crystal, space group, theory, remark, top zone-centre optical mode [1/cm]
Pt3Pd2, C2/m, EAM (force field), without LO-TO splitting, 193